Simulation summary

Sc₃TaN₄ (space group Pm3̄m) / DFT-r2SCAN / net moment: 0.00 μB/atom
In₄GeS₃ (space group I4/mmm) / DFT-HSE06 / calculated band gap: 0.00 eV
ZrS₃ (space group P2₁/m) / diffusion Monte Carlo on cohesion (with LDA's fixed nodes) / cohesive energy by diffusion Monte Carlo: 5.09 eV per atom
Ba2SnSe3F2 (space group Pnma) / r2SCAN+rVV10 / net moment: 0.00 μB/atom
Nd2NiMnO6 (space group P21/c) / r2SCAN+U / shear modulus: 85 GPa / Young's modulus: 220 GPa
MgCoGe (space group P4/nmm) / DFT-r2SCAN (remark: the magnetic order is undecided) / net moment: 0.00 μB/atom
CF4 (space group C2/c) / r2SCAN+D4 / calculated least direct gap: 10.54 eV
Y₃Cu₉Al₂ (space group Immm), (011) slab / DFT-r2SCAN / work function: 3.95 eV
BaTiOF4 (space group Pbcm) / an optimally tuned hybrid (PBE-based, with a spin-orbit correction) / calculated excess of the least direct gap over the band gap, by the optimally tuned hybrid: 0.00 eV
LiCo2Ni5 (space group Fmm2) / DFT-r2SCAN / bulk modulus: 182 GPa
Sm₂CoGa₈ (space group P4/mmm) / DFT-r2SCAN / shear modulus: 54 GPa / Young's modulus: 134 GPa
Zr₃CuO (space group Cmcm) / DFT-r2SCAN / energy of formation: -1.28 eV/atom
Ba₃V₂O₇ (space group I4/mmm) / G₀W₀@HSE06 / least direct gap within one spin by G0W0 from HSE06: 2.51 eV / splitting of the conduction edge between the spins by G0W0 from HSE06: 0.00 eV / band gap by G0W0 from HSE06: 2.40 eV / splitting of the valence edge between the spins by G0W0 from HSE06: 0.00 eV
Lu₂MnSe₄ (space group Fd3̄m) / DFT-r2SCAN / density: 6.43 g/cm³ / energy above competing phases: 1 meV/atom / cohesive energy: 4.90 eV/atom
BaSr2O3 (space group Immm) / DFT-r2SCAN / volume: 18.5 Å³/atom
LaRuSn₂ (space group Cmcm) / DFT-r2SCAN / energy of formation: -0.58 eV/atom